Calculated properties

## surface decomposition of SiCl3F* to SiCl2F* + Cl* on the Si termination of Mo5Si3(110)
r2SCAN+rVV10//rev-vdW-DF2 results
remark: not checked against measurements
ΔE of reaction with adsorbates at infinite separation: -1.47 eV

## gas-phase reaction Ag(hfac)(NH3) → Ag(hfac) + NH3, hfac: hexafluoroacetylacetonato
ωB97M-V//PBE0-D3(BJ) results
remark: not checked against measurements
bond dissociation enthalpy at 298 K: 100.1 kJ/mol
Gibbs free energy change of the reaction at 298 K and 1 bar: 63 kJ/mol
Gibbs free energy change of the reaction at 500 K and 1 bar: 35 kJ/mol
Gibbs free energy change of the reaction at 700 K and 1 bar: 8 kJ/mol

## gas-phase dissociation SnH3Et⁻ → SnH3⁻ + C2H5
ωB97M-V//ωB97X-D3(BJ) results
remark: not checked against measurements; the ion is at best metastable
dissociation energy at 0 K: 0.26 eV

## reaction 7 Al(CH3)3(g) + TiI4(g) → Al3Ti(s) + 4 AlI(g) + 21 CH3(g)
r2SCAN+rVV10//rev-vdW-DF2 results
remark: this method missed its lab check, putting depositions too far uphill
reaction energy from total electronic energies: 40.43 eV
reaction free energy at 200 °C with each gas at 1 bar: 27.64 eV
reaction free energy at 300 °C with each gas at 1 bar: 25.37 eV
reaction free energy at 400 °C with each gas at 1 bar: 23.12 eV

## bixbyite diindium trioxide (Ia-3, no. 206), cobalt interstitial (Co_i)
r2SCAN results
remark: a lower state may be missing
unpaired-spin count for q = +4: 1
unpaired-spin count for q = +3: 0.0
unpaired-spin count for q = +2: 3
unpaired-spin count for q = +1: 2
m_loc(Co), q = +4, PAW-sphere projection: 0.91 μ_B
m_loc(Co), q = +2, PAW-sphere projection: 2.57 μ_B

## gas-phase reaction AlEt3(NCMe) → AlEt3 + MeCN, NCMe: acetonitrile
a collision-limit estimate on ωB97M(2)//PBE0-D3(BJ) results
remark: not checked against measurements
log10 of an upper bound on the high-pressure rate constant in s⁻¹ at 200 °C: 9.4
log10 of an upper bound on the high-pressure rate constant in s⁻¹ at 300 °C: 10.8
log10 of an upper bound on the high-pressure rate constant in s⁻¹ at 400 °C: 11.8

## wurtzite aluminium nitride (P6_3mc, no. 186), nitrogen vacancy defect (Vac_N), charge +2, spin 1/2, about C3v symmetry, nucleus: Al with 3 N at 1.83 to 1.84 Å, with the most spin, mean of 3 alike
PBEsol on HSE06 geometries results
aluminum-27 nuclear quadrupole coupling eQV_zz/h: 23.2 MHz
N↑ − N↓ in the atom's Voronoi cell: 0.192 electrons

## methylated amorphous SiO2 as a model for SiOCH, with 2.8 Si–CH3 nm⁻² and 1.4 OH nm⁻², reaction BuSH → SBu* + H* (by S-H scission, opening one of the surface's Si-O bonds; BuSH = butanethiol), 1.45 nm² supercell
r2SCAN+rVV10 results
remark: one patch of a glass that a learned potential made; the slab may have a lower form
H–O bond length of the newly formed bond in the product: 0.97 Å
S–Si bond length of the newly formed bond in the product: 2.10 Å

## Ti2AlC (P6_3/mmc, no. 194), ruthenium substitutional on carbon (Ru_C)
RPBE on r2SCAN geometries results
remark: not checked against measurements
dissolution energy of Ru with bulk Ru and diamond as reference states: 5.49 eV

## an isolated pair of neutral Sr and Os atoms, lowest electronic state found, relative to the separate atoms
scalar-relativistic r2SCAN results
remark: not checked against measurements; lacks spin-orbit coupling, which matters here
E_int at R = 1.8 Å: 2.898 eV
E_int at R = 2 Å: -0.340 eV
E_int at R = 2.2 Å: -1.377 eV

## bare W(110) versus amorphous Si3N4 with 4.3 NH2 and 4.3 NH per nm², initial uptake of HfCl4 after the inhibitor trimethoxy(phenyl)silane (100 Pa; a layer with a one-molecule gap in each cell wherever it stays), under 10 Pa of precursor
transition-state theory on r2SCAN+rVV10 (no better than guessing on published processes) results
remark: this method missed its lab check on sticking probabilities; first steps on ideal surfaces, not a film's selectivity; one patch of a glass that a learned potential made; the slab has a lower form; this approach missed its lab check on selectivity; uptake on Si3N4 may be too high; uptake on W(110) may be too high
lg of the substrate-to-substrate uptake rate ratio, W(110) divided by Si3N4, T = 150 °C: 0.0
lg of the substrate-to-substrate uptake rate ratio, W(110) divided by Si3N4, T = 250 °C: 0.0
lg of the substrate-to-substrate uptake rate ratio, W(110) divided by Si3N4, T = 350 °C: 0.0

## OH-terminated amorphous Al2O3 (7.2 OH nm⁻²), MoOCl4 adsorbed on a full inhibitor layer of ethanol (bound by EtOH + OH* → C2H5O* + H2O; 5.4 per nm²), less one molecule per cell,, 1.11 nm² supercell
transition-state theory on optB88-vdW//r2SCAN+rVV10 results
remark: not checked against measurements; one patch of a glass that a learned potential made; the slab has a lower form; with estimated vibrations
molecular desorption activation energy from the local Arrhenius slope at 400 °C: 1.02 eV
log10 k_des (k_des in s⁻¹) for desorption of the intact molecule at 250 °C: 7.6
log10 k_des (k_des in s⁻¹) for desorption of the intact molecule at 400 °C: 9.9
log10 k_des (k_des in s⁻¹) for desorption of the intact molecule at 550 °C: 11.2

## (110)-cut slab of B1-ZnO (Fm-3m) with 9 cationic layers and vacuum on both sides, zero adsorbate coverage
HSE06 on r2SCAN+rVV10 geometries results
remark: this method missed its lab check; the k-mesh can miss a band edge
depth of the bulk valence band maximum below the average of the two surface vacuum levels: 6.14 eV

## a-InGaZnO4 at a low density of 5.24 g/cm³, O atom (bonded to 2 In and 2 Zn; 3.57 Å from the defect) at an O vacancy holding one H (charge -1; as H on metal; the missing O was bonded to 2 In, 1 Ga and 1 Zn; nearest metals Zn at 1.8 Å, Ga at 1.9 Å, In at 2.0 Å, In at 2.6 Å and In at 3.8 Å)
r2SCAN results
remark: not checked against measurements; a learned potential made the glass; it may ionize in a larger cell; metals trap two of the electrons, and in HSE06 such forms are almost never as stable as charge +1; without the cell's charged background, about 0.2 eV higher per unit of positive charge; with the core hole its sign may differ
initial-state contribution to the O 1s binding energy shift from the average over O atoms in the defect-free film: -0.16 eV
O 1s BE shift (initial state only, same atom, defective minus pristine): -0.06 eV

## short-circuited Ag/o-Hf0.5Zr0.5O2/Ag heterostructure (polar Pca2_1 phase, all layers (111)-oriented), ferroelectric: ordered alloy, 6 cation layers, single domain, electrodes: FCC Ag strained to the ferroelectric, interfaces: abrupt, polarization reference: cubic fluorite
LDA on r2SCAN+rVV10 geometries results
remark: not checked against measurements; the electrode is strained by up to 6.6%; an electrode reconstructed
E⊥ in the film (normal to the film plane, negative if opposing P): -4.4 MV/cm

## wurtzite gallium mononitride, silicon–hydrogen defect pair (Si_Ga–H_i), lowest formation energy configuration for each q
HSE06 results
remark: not checked against measurements
Ω_rel at q = 0: -2.7 Å³
biaxial strain coefficient of the formation energy, (001) plane, tensile strain positive, charge state q = 0: 84 meV/%
minimum ∂E_form/∂ε over orientations, uniaxial tension along [100] with lateral relaxation, charge state 0: 11 meV/%
dE_f/dε for uniaxial stress ∥ [100] (ε > 0 in tension, q = 0, max. over orientations): 37 meV/%

## 2H-tungsten(IV) selenide, chromium substitutional on tungsten (Cr_W)
r2SCAN+rVV10 with HSE06 band edges results
remark: this method missed its lab check
lowest stable charge state: -1 e

## gas-phase reaction Hf(NMe2)3(OMe) → HfH(NMe2)3 + HCHO
CCSD(T)//PBE0-D3(BJ) results
remark: not checked against measurements; the saddle lies below the separated products
HTS − H_reactants at 298 K, single step: 241.2 kJ/mol

## a-InGaZnO (In:Ga:Zn = 2:1:1), O atom (bonded to 2 Ga and 1 Zn at 1.84 to 2.01 Å), sample 6, generated by quenching, no defect introduced
r2SCAN with semicore states results
remark: such values missed their lab check; a learned potential made the glass
¹⁷O quadrupolar coupling constant C_Q: 4.66 MHz

## TiN(111), with a full layer of F in the places of the next N, (dimethylamino)trimethylsilane adsorbed, 0.93 nm² cell
transition-state theory on r2SCAN+rVV10 results
remark: not checked against measurements
molecular desorption activation energy from the local Arrhenius slope at 250 °C: 0.40 eV
log10 of the prefactor of molecular desorption in s⁻¹ at 250 °C: 16.7
log10 k_des (k_des in s⁻¹) for desorption of the intact molecule at 150 °C: 11.9
log10 k_des (k_des in s⁻¹) for desorption of the intact molecule at 250 °C: 12.9

## tetragonal Hf0.5Zr0.5O2:Y,Nb (P42/nmc, 12.5% Y and 12.5% Nb relative to all cations), fully relaxed, single Hf12Zr12Y4Nb4O64 SQS
r2SCAN results
remark: not checked against measurements
pseudocubic short-axis length: 5.107 Å
second-longest pseudocubic lattice parameter: 5.119 Å
length of the longest pseudocubic cell edge: 5.213 Å

## HfO2(-111) (monoclinic, fluorinated surface, 18.3 F/nm²), reaction Hf(CH3COO)* + 3 F* → Hf vacancy + HfF3(CH3COO)(g) at a top Hf atom (originally bonded to already come out onto the surface, 6.3 Å from its site, and has 6 F), rebuilt surface geometry, in-plane cell area 1.31 nm²
HSE06-D3(BJ)//r2SCAN+rVV10 results
remark: not checked against measurements; a state may be metastable; the surface has many rebuilt forms, and lower ones may exist; the surface is metastable, as it has a lower form
desorption energy of the volatile etch product: 3.04 eV

## free-standing (111)-cut slab of CaF₂-type CeO2 (Fm-3m) containing 5 cation planes, double-sided H2O adsorption, 7 per side per 51 Å² cell
r2SCAN+rVV10 results
remark: not checked against measurements
mean interplanar spacing of cation planes 1 and 2 over both film surfaces, indexed from each surface inwards: 3.138 Å
mean interplanar spacing of cation planes 2 and 3 over both film surfaces, indexed from each surface inwards: 3.135 Å

## H adatom overlayer on Co/Si-terminated CoSi2(110), surface cell area 1.21 nm²
rev-vdW-DF2 results
remark: not checked against measurements
mean energy of formation per adsorbate from H2(g) at 17.3 per nm²: -0.22 eV
mean energy of formation per adsorbate from H2(g) at 19.8 per nm²: -0.14 eV

## gaseous RuH(OSi(OH)3)(C6H6)
ωB97X-D3(BJ) results
molecular dipole moment: 3.69 D

## a shorted capacitor of wurtzite AlN (0001) between Ta(110) electrodes, 8 cation planes thick, bcc Ta strained to fit the film, abrupt single-domain model
RPBE on r2SCAN+rVV10 geometries results
remark: the same calculation in HSE06 missed its lab check
electron Schottky barrier height with polarization pointing away from the interface: 1.76 eV
conduction-band offset from the electrode Fermi level (P toward the interface): 2.34 eV
Φp (P pointing away from the interface): 2.60 eV
EF − EV at the interface that the polarisation points towards: 2.01 eV

## W(110), with half a layer of O in threefold hollows (2×1), reaction BuSH → SBu* + H* (by S-H scission, on the surface's metal atoms; BuSH = butanethiol), 1.13 nm² cell, gas at 10 Pa
transition-state theory on r2SCAN+rVV10 results
remark: this method missed its lab check on sticking probabilities
Arrhenius activation energy referenced to the adsorbed state at 250 °C: 0.25 eV
log10(A / s⁻¹) for the reaction from the adsorbed state at 250 °C: 12.8
common logarithm of the forward reaction rate coefficient (per second, from the adsorbed state) at 250 °C: 10.3
log10 kr (reverse reaction, kr in s⁻¹) at 250 °C: -2.7
log10 of the reaction probability at 250 °C: 0.0

## NiAl (Pm-3m), interstitial H, most stable site, H next to 2 Ni, H taken from H2 gas
RPBE on rescaled r2SCAN geometries results
remark: not checked against measurements
heat of solution without zero-point correction: 0.83 eV
impurity solution energy after r2SCAN zero-point correction: 0.89 eV

## gaseous Ti(nBu)(NMe2)3
PBE0-D3(BJ) results
Ti-C bond distance, center to ligand: 2.117 Å
Ti-N bond distance, center to ligand: 1.889 Å
intrinsic atomic orbital charge on the central Ti: 1.31 e
Bader partial charge on the Ti centre: 2.05 e

## Ag at the coincidence interface of Mo(110) with Ti-terminated TiN(111), substituting on the most open Mo site, one solute atom per 0.98 nm², matched at 14:13 surface cells, rotated by 0.8°, TiN strained by 0.2% and -2.7%
r2SCAN results
remark: not checked against measurements; an idealized interface, with no sites tried inside the TiN
dopant or impurity segregation energy, bulk Mo substitutional site as zero (negative if trapped): -0.59 eV

## diamond cubic elemental silicon (Fd-3m, no. 227), aluminum–gallium defect pair (Al_Si–Ga_Si), charge -1, spin 1/2, about C3v symmetry, nucleus: Si with 4 Si at 2.35 to 2.36 Å, 6.09 Å from the atom with the most spin, mean of 3 alike
HSE06 results
remark: the isotropic part lacks core polarization
eigenvalue of A(²⁹Si) closest to zero: -11.3 MHz
middle principal silicon-29 HFC value by magnitude: -11.7 MHz
²⁹Si A-tensor eigenvalue of greatest magnitude: -21.5 MHz

## gaseous AlHEt2⁺, doublet, cation of: diethylhydridoaluminium
ωB97X-D3(BJ) results
centre-to-ligand Al–H distance: 1.562 Å
shortest distance from the central aluminum atom to a ligand carbon atom: 1.926 Å
longest Al–C distance from the central atom to a ligand: 2.201 Å
bond angle ∠(C–Al–C): 108 degrees
C-Al-H bond angle (min.): 106 degrees
widest angle at aluminum between Al–C and Al–H bonds: 146 degrees